Calculated properties

When the reaction Ru(acac)2(CO)2* → Ru(acac)2(CO)* + CO* on Ru(0001) precovered with 13.2 Al per nm² (1.59 nm² cell, acac: acetylacetonate) is calculated with optB88-vdW//rev-vdW-DF2 (remark: the same calculation in rev-vdW-DF2 missed its lab check on clean surfaces' barriers; the barrier may be far too high, as the path may not begin at the reactant's lowest pose; the surface itself rearranges; the search may have missed a lower arrangement of the layer), the energy of the transition state relative to the gas-phase reactant is -2.19 eV. When the reaction CH3CH2OH* → CH3CHOH* + H* on Ir(111) precovered with 2.5 Me-amd per nm² (1.61 nm² cell, Me-amd: N,N'-dimethylacetamidinate) is calculated with rev-vdW-DF2 (remark: this method missed its lab check on clean surfaces' barriers; any barrier to entering the layer is left out), the energy of the transition state relative to the gas-phase reactant is 0.04 eV. We ran RPBE//rev-vdW-DF2 on the reaction Mo((CH3)3CN)2(N(CH3)2)2* → Mo((CH3)3CN)2(CH3NCH2)(N(CH3)2)* + H* on Mo(110) precovered with 4.6 CO per nm² (1.75 nm² cell) (remark: any barrier to entering the layer is left out) and found that its energy of the transition state relative to the gas-phase reactant is 0.33 eV. We ran r2SCAN+rVV10//rev-vdW-DF2 on the reaction Rh(acac)(cod)* → Rh(CH3C(O)CHC(CH2)O)(cod)* + H* on Rh(111) precovered with 11.4 Al per nm² (1.57 nm² cell, acac: acetylacetonate, cod: 1,5-cyclooctadiene) (remark: the same calculation in rev-vdW-DF2 missed its lab check on clean surfaces' barriers; the layer has a lower arrangement that the search missed; the surface itself rearranges; the search may have missed a lower arrangement of the layer; the slab's lower magnetic state isn't used) and found that its energy of the transition state relative to the gas-phase reactant is -3.21 eV.